Q: What does r²SCAN shifted to the HSE06 gap give for Ba2VS3F2 (Pnma, #62)?
A: The calculated offset of the absorption onset above the band gap is 0.03 eV, the photon energy hν at the 10 per micron onset of direct absorption is 3.11 eV, the absorption coefficient at 589 nm from direct transitions is 0.00 per μm and the ideal solar cell efficiency for a 0.5 μm thick absorber with direct absorption only is 7.8 %.

Q: What does r²SCAN shifted to the HSE06 gap give for LaFeN2 (P3121)?
A: The calculated offset of the absorption onset above the band gap is 0.25 eV, the photon energy hν at the 10 per micron onset of direct absorption is 2.74 eV, the absorption coefficient at 589 nm from direct transitions is 0.00 per μm and the ideal solar cell efficiency for a 0.5 μm thick absorber with direct absorption only is 7.4 %.

Q: What does r²SCAN+U shifted to the HSE06 gap give for MnSc6O12 (R-3)?
A: The calculated offset of the absorption onset above the band gap is 0.07 eV, the photon energy hν at the 10 per micron onset of direct absorption is 1.92 eV, the absorption coefficient at 589 nm from direct transitions is 21 per μm and the ideal solar cell efficiency for a 0.5 μm thick absorber with direct absorption only is 31.2 %.

Task: estimate the r²SCAN+rVV10 shifted to the HSE06 gap result for Ag2Se (P4/nmm, #129).
Answer: calculated offset of the absorption onset above the band gap 1.24 eV, photon energy hν at the 10 per micron onset of direct absorption 2.20 eV, absorption coefficient at 589 nm from direct transitions 0.044 per μm and ideal solar cell efficiency for a 0.5 μm thick absorber with direct absorption only 6.2 %

Q: What does r²SCAN shifted to the HSE06 gap give for Fr2Pu2O7 (C2/m, #12)?
A: The calculated offset of the absorption onset above the band gap is 0.00 eV, the photon energy hν at the 10 per micron onset of direct absorption is 2.34 eV, the absorption coefficient at 589 nm from direct transitions is 0.00 per μm and the ideal solar cell efficiency for a 0.5 μm thick absorber with direct absorption only is 16.2 %.

Q: What does r²SCAN shifted to the HSE06 gap give for Al2CTe (I-42d, #122)?
A: The calculated offset of the absorption onset above the band gap is 1.68 eV, the photon energy hν at the 10 per micron onset of direct absorption is 3.58 eV, the absorption coefficient at 589 nm from direct transitions is 0.017 per μm and the ideal solar cell efficiency for a 0.5 μm thick absorber with direct absorption only is 2.3 %.

Q: What does r²SCAN+rVV10 shifted to the HSE06 gap give for Tl2PaU2Se6 (C2/m, #12)?
A: The calculated offset of the absorption onset above the band gap is 0.09 eV, the photon energy hν at the 10 per micron onset of direct absorption is 1.22 eV, the absorption coefficient at 589 nm from direct transitions is 8.3 per μm and the ideal solar cell efficiency for a 0.5 μm thick absorber with direct absorption only is 30.0 %.

Task: estimate the r²SCAN+rVV10 shifted to the HSE06 gap result for Cs3La2TbTe6 (C2/m, #12) (remark: 4f levels left out).
Answer: calculated offset of the absorption onset above the band gap 0.59 eV, photon energy hν at the 10 per micron onset of direct absorption 2.80 eV, absorption coefficient at 589 nm from direct transitions 0.00 per μm and ideal solar cell efficiency for a 0.5 μm thick absorber with direct absorption only 6.9 %

Q: What does r²SCAN shifted to the HSE06 gap give for La2H2TeS (P-3m1, #164)?
A: The calculated offset of the absorption onset above the band gap is 0.04 eV, the photon energy hν at the 10 per micron onset of direct absorption is 3.31 eV, the absorption coefficient at 589 nm from direct transitions is 0.00 per μm and the ideal solar cell efficiency for a 0.5 μm thick absorber with direct absorption only is 11.0 %.

Task: estimate the r²SCAN+U shifted to the HSE06 gap result for InCrCl2F (P4/mmm, #123).
Answer: calculated offset of the absorption onset above the band gap 1.07 eV, photon energy hν at the 10 per micron onset of direct absorption 2.94 eV, absorption coefficient at 589 nm from direct transitions 0.00 per μm and ideal solar cell efficiency for a 0.5 μm thick absorber with direct absorption only 6.9 %

Task: estimate the r²SCAN+rVV10 shifted to the HSE06 gap result for K4Sm3TbTe8 (R-3m, #166) (remark: 4f levels left out).
Answer: calculated offset of the absorption onset above the band gap 0.84 eV, photon energy hν at the 10 per micron onset of direct absorption 2.81 eV, absorption coefficient at 589 nm from direct transitions 0.017 per μm and ideal solar cell efficiency for a 0.5 μm thick absorber with direct absorption only 6.3 %

Task: estimate the r²SCAN+rVV10 shifted to the HSE06 gap result for Cs3KOBr2 (Immm, #71).
Answer: calculated offset of the absorption onset above the band gap 1.27 eV, photon energy hν at the 10 per micron onset of direct absorption 5.77 eV, absorption coefficient at 589 nm from direct transitions 0.14 per μm and ideal solar cell efficiency for a 0.5 μm thick absorber with direct absorption only 6.7 %